When the C6H4NO2 monoanion in an aqueous medium (singlet; ligand, in any protonation state: picolinate) is calculated with ωB97M-V/SMD//B3LYP-D4 with no outer waters, the E_HOMO is -9.471 eV, the lowest unoccupied molecular orbital (LUMO) energy (state may be diffuse) is 0.878 eV, the ΔG_solv (implicit solvent) is -305.9 kJ/mol and the dipole moment (origin at the center of mass) is 15.02 D.
When 211 MAX phase Nb2AlC ((10-10) single crystal, transport along [-12-10], fully diffuse surface scattering (p = 0)) is calculated with r2SCAN + a Boltzmann size-effect model (remark: not checked against measurements; its bulk resistivity comes from a calculation that missed its lab check), the line resistivity at 295 K (5 nm CD, aspect ratio 1) is 25.5 μΩ cm, the line resistivity at 295 K (10 nm CD, aspect ratio 1) is 18.7 μΩ cm and the line resistivity at 295 K (20 nm CD, aspect ratio 1) is 15.2 μΩ cm.
When an N atom (in C3H8N; bonded to 2 C, and to Si of the surface) of reacted Hf(NEtMe)4 (split into C6H16HfN2 (on O and Si) and 2 × C3H8N (on Si)) on surface of dried amorphous SiO2, with exposed Si atoms under strain and 1.4 free OH per square nanometre (θ = 0.69 nm⁻²) is calculated with HSE06 ΔSCF on r2SCAN+rVV10 geometries (remark: its lab check passed, but had no case like this; one small patch, and a learned potential made the glass; the surface is metastable, as it has a lower form; other products may be lower), the N 1s XPS binding energy referred to the vacuum level of the surface before adsorption and calibrated to a single measured peak is 403.80 eV.
We ran HSE06 ΔSCF on r2SCAN geometries on the O atom (of those within 4 Å) whose 1s level changes most at an O vacancy holding one H (charge +1) in amorphous InGaZnO_x (In/Ga/Zn molar ratio 2/1/2) (remark: not checked against measurements; a learned potential made the glass; some sites include a lasting rearrangement of the glass) and found that its O 1s XPS BE shift variability between sites (1 SD, n = 12) is 0.38 eV.